First-principles data

alpha-quartz SiO2, (Zr_Si–N_O) defect complex, charge +2, spin 1/2, about C1 symmetry, nucleus: O with 1 N at 1.32 Å, 1 Si at 1.74 Å and 1 Zr at 2.89 Å, 1.32 Å from the atom with the most spin / PBEsol on HSE06 geometries / isotropic ¹⁷O hyperfine coupling a -15.1 MHz / axial ¹⁷O hyperfine coupling b (A∥ = a + 2b) -50.6 MHz / quadrupole coupling eQVzz/h of ¹⁷O -12.0 MHz / net spin on the atom (in its Voronoi cell) 0.292 electrons
hydroxylated m-HfO2(001) with 7.6 bridging OH per nm², reaction O-AlMeCl* + H2O → O-AlCl(OH)* + CH4 (co-reactant's ligand exchange; following O-H* + AlMe2Cl → O-AlMeCl* + CH4; the grafted Al is bonded to two O and one OH of the surface), 1.06 nm² cell / transition-state theory on RPBE//r2SCAN+rVV10 (remark: r2SCAN+rVV10 missed its lab check on barriers; the barrier may be largely the molecule's release from another site) / log10 of the rate of crossing the barrier in s⁻¹ (from the gas at 1 Torr, per free site, 200 °C) -5.5 / log10 of the rate of crossing the barrier in s⁻¹ (from the gas at 1 Torr, per free site, 300 °C) -4.2 / log10 of the rate of crossing the barrier in s⁻¹ (from the gas at 1 Torr, per free site, 400 °C) -3.3 / log10 of the rate constant of crossing the barrier in s⁻¹ (from the adsorbed state, 100 °C) 0.4 / log10 of the rate constant of crossing the barrier in s⁻¹ (from the adsorbed state, 200 °C) 3.0 / log10 of the rate constant of crossing the barrier in s⁻¹ (from the adsorbed state, 300 °C) 4.7